Task: estimate the DFT (PBE) result for hcp Al (P63/mmc).
Answer: DOS near E_F (about ±0.4 eV) 0.425 states/eV per atom

Task: estimate the DFT (PBE) result for an ultrathin sheet of tungsten diselenide (WSe2) (two layers, parallel, Se over Se).
Answer: ionization energy 4.98 eV

Task: estimate the revPBE result for AgIr (P4/mmm) (1 + 1 superlattice).
Answer: volume 16.3 Å³/atom

Task: estimate the PBE+D3(BJ) result for a sheet of HfSTe (two layers, turned 180°, S over Hf).
Answer: unit cell dimension a 3.748 Å, ⟨d_NN⟩ 2.653 Å, vertical height h between the lowest and highest atoms 9.556 Å and spacing d between monolayer centers in the bilayer 6.324 Å

Task: estimate the DFT (PBE) result for tetragonal potassium niobate.
Answer: unit cell dimension a 3.994 Å, lattice constant c 4.202 Å, mass density 4.458 g/cc, ⟨d_NN⟩ 2.099 Å and mean interatomic distance between potassium and its 12 nearest neighbouring atoms 2.877 Å
Experimentally, it has a = 3.997 Å (tetragonal perovskite). Experimentally, KNbO3 (orthorhombic, Amm2) has a density of 4.617 g/cm³.

Task: estimate the PBE+D3(BJ) result for an ultrathin sheet of ordered AlTe0.5Se0.5 (two layers, parallel, Se over Te).
Answer: calculated bandgap energy 1.35 eV

Q: What does DFT (PBEsol) give for B2 MgAu?
A: The mass density is 10.66 g/cc, the ⟨d_NN⟩ is 2.819 Å, the unit cell dimension a is 3.255 Å and the mean interatomic distance between gold and its 8 nearest neighbouring atoms is 2.819 Å.
In the lab, it shows a = 3.26 Å (CsCl type).

Task: estimate the r²SCAN+D4 result for an ultrathin sheet of BiSbTe3 (two layers, parallel, Te over a deeper Te) (remark: doubtful).
Answer: ionization energy 4.83 eV

Q: What does PBEsol+D3 give for an ultrathin sheet of indium monosulfide (InS) (two layers, parallel, S over a hollow)?
A: The calculated bandgap energy is 1.26 eV.

Q: What does MACE-MPA-0 (machine-learned potential) give for CsRbCa2Y2Te6 (Amm2) (1 + 1 superlattice)?
A: The volume is 40.7 Å³/atom.

Task: estimate the PBE+D3(BJ)+U result for HgZnSiSe2S2 (C2) (1 + 1 superlattice).
Answer: electron effective mass 0.19 m₀

Q: What does DFT (PBEsol) give for ThPSe (P4/nmm) (remark: doubtful: the cells may differ in a second way, such as a distortion that only some of them made, so their differences needn't come from the stated change)?
A: The DOS near E_F (about ±0.4 eV) is 0.316 states/eV per atom.